Calculated properties

When P on the O site (P_O) in rhombohedral YOF (R-3m) is calculated with HSE06 hybrid DFT, the distance from the P atom to its nearest neighbour, O (charge +7) is 1.53 Å, the displacement of the P atom from the lattice site (charge +7) is 2.46 Å and the displacement of the P atom from the lattice site (charge +5) is 2.39 Å.
When P on the Ta site (P_Ta) in LiNbO3-type LiTaO3 is calculated with HSE06 hybrid DFT, the distance from the P atom to its nearest neighbour, O (charge -2) is 1.64 Å and the displacement of the P atom from the lattice site (charge -2) is 0.44 Å.